Simulation summary

Within r²SCAN, half-Heusler CdLiAs (F-43m, no. 216) is found to have a maximum longitudinal piezoelectric modulus e of 0.01 C/m2, a longitudinal piezoelectric d constant maximised over direction of 0.1 pC/N, a max. shear d coefficient of 0.2 pC/N, a hydrostatic d coefficient magnitude of 0.0 pC/N, an effective g33 along the optimum direction of 0.6 mV m/N and a max. coupling kt² of 0.0 %.